Calculations on the formation of Ru(acac)* and acac* from Ru(acac)2* on Ru(10-15) (acac: acetylacetonate) with optB88-vdW//rev-vdW-DF2 (remark: this method puts whole depositions too far uphill) yield a ΔE_rxn (species adsorbed separately) of -0.54 eV. With RPBE//rev-vdW-DF2, we obtain for the CH3NCH2 + O → CH3NCH + OH reaction with all species adsorbed on Mo(110) (remark: not checked against measurements) a ΔE_rxn (species adsorbed separately) of 0.51 eV.